Simulation summary

CsCl in Pm-3m by HSE06@PBE → theoretical largest spacing between adjacent energy levels near the Fermi level 6.522 eV, theoretical HOMO-LUMO energy gap ΔE_HL 6.522 eV; vs observed: band gap = 8.1 eV
ordered Ge0.125Si0.875 in P-43m by DFT (PBE) → theoretical largest spacing between adjacent energy levels near the Fermi level 0.417 eV, theoretical HOMO-LUMO energy gap ΔE_HL 0.417 eV
Mg4SnSi3N8 in C2, neutral Mg monovacancy (site 3 of 3), 32-atom simulation cell by DFT (PBE) → theoretical largest spacing between adjacent energy levels near the Fermi level 1.884 eV, theoretical HOMO-LUMO energy gap ΔE_HL 0.000 eV
KZnP in P63/mmc, neutral Zn interstitial, under -1% of biaxial strain in the (0001) plane, 24-atom cell by HSE06@PBE → theoretical largest spacing between adjacent energy levels near the Fermi level 1.281 eV, theoretical HOMO-LUMO energy gap ΔE_HL 1.281 eV
ordered Sn0.75Si0.25C in P-43m by RPBE+D3 → theoretical largest spacing between adjacent energy levels near the Fermi level 1.746 eV, theoretical HOMO-LUMO energy gap ΔE_HL 1.746 eV
KAlSiO4 in P31c, In substituting for Si, 1 in 6 by DFT (r2SCAN) → theoretical largest spacing between adjacent energy levels near the Fermi level 4.592 eV, theoretical HOMO-LUMO energy gap ΔE_HL 0.000 eV
spinel CdCr2O4 in Fd-3m by PBE0 → theoretical largest spacing between adjacent energy levels near the Fermi level 4.715 eV, theoretical HOMO-LUMO energy gap ΔE_HL 4.715 eV, maximum site-projected spin moment 2.943 μB
ordered In0.5Ga0.5Se, neutral In-on-Ga antisite defect in a sheet, 48-atom simulation cell by DFT (r2SCAN) → theoretical largest spacing between adjacent energy levels near the Fermi level 1.990 eV, theoretical HOMO-LUMO energy gap ΔE_HL 1.990 eV
GeBi2Te4 in R-3m, Br atom occupying a Te lattice site (3-fold site), 1/16 substitution by rev-vdW-DF2 → theoretical largest spacing between adjacent energy levels near the Fermi level 0.536 eV, theoretical HOMO-LUMO energy gap ΔE_HL 0.000 eV; vs observed: undoped GeBi2Te4 (trigonal, R-3m): band gap = 0.19 eV
ordered Ba0.5Sr0.5F2 in R-3m, Ca atom occupying a Sr lattice site, 1/4 substitution by optB88-vdW → theoretical largest spacing between adjacent energy levels near the Fermi level 6.284 eV, theoretical HOMO-LUMO energy gap ΔE_HL 6.284 eV
CdZnSn2O6 in R3, neutral Sn vacancy (site 1 of 2), 40-atom cell by RPBE → theoretical largest spacing between adjacent energy levels near the Fermi level 0.935 eV, theoretical HOMO-LUMO energy gap ΔE_HL 0.000 eV
Mo4S5Se3 in P3m1 by DFT-LDA → theoretical largest spacing between adjacent energy levels near the Fermi level 0.464 eV, theoretical HOMO-LUMO energy gap ΔE_HL 0.464 eV